{"formula": "gas-phase dissociative electron attachment e⁻ + Te(vinyl)Cl → TeCl + C2H3⁻", "xc": "ωB97M-V//ωB97X-D3(BJ)", "remark": "not checked against measurements", "0 K thermochemical threshold energy [eV]": 1.87}
{"formula": "interstitial O near the interface of Si4O5N2 on Si(001)", "case": "5.0 Å into the amorphous Si4O5N2 from interface 2, bonded to 1 N + 1 Si at charge 0, bonded to 2 Si at charge -2", "xc": "hybrid DFT (HSE06)", "remark": "one site in one model; its depth differs with its charge; this method missed its lab check", "isotropic HFCC (14N) of the atom with the largest spin population, charge state -1 [MHz]": 16.7}
{"formula": "bare Si(100), with buckled dimers (p(2×2))", "case": "C atom (bonded to 3 H and C) of intact adsorbed Pt(MeCp)Me3, coverage 0.85 per nm²", "xc": "PBEsol ΔSCF on r2SCAN+rVV10 geometries", "remark": "not checked against measurements; partly dissociated, with a bond stretched by over 18%; at best metastable, as a reacted form is lower", "core-level C 1s binding-energy shift (relative to C bonded to 3 H and C in gaseous Pt(MeCp)Me3) [eV]": -0.71}
{"formula": "gas-phase dissociative ionization e⁻ + AlMeCl2 → AlCl2 + CH3⁺ + 2 e⁻", "xc": "PBE0-D3(BJ)//ωB97X-D3(BJ)", "remark": "not checked against measurements", "0 K thermochemical threshold energy [eV]": 13.42}